DFT results

| formula | system | functional | remark | residual energy change ΔE (relaxed slab and departed species at rest minus unperturbed slab and free projectile) [eV] |
|---|---|---|---|---|
| unterminated amorphous Al₂O₃ | one impact of a neutral 15 eV Ar atom, θ = 0°, aim point 0.1 Å from the topmost Al, impact parameter 0.10 Å to an Al 0.5 Å below the top and 1.69 Å to an O at the top, T = 0 K | r²SCAN+rVV10 on r²SCAN geometries | not checked against measurements; one trajectory, not a mean; a learned potential made the glass | 0.43 |